Simulation summary

| Crystal | System | Functional | Remark | Segregation energy from the same sort of site in bulk CoSi2 (negative if bound) (most stable site) [eV] |
|---|---|---|---|---|
| fluorite CoSi2 Σ5 (310)[001] symmetric tilt grain boundary with Mo replacing Co | 1.12 solutes per nm² of boundary | r2SCAN | not checked against measurements; a lower structure may exist; a lower, rearranged form isn't counted | -2.14 |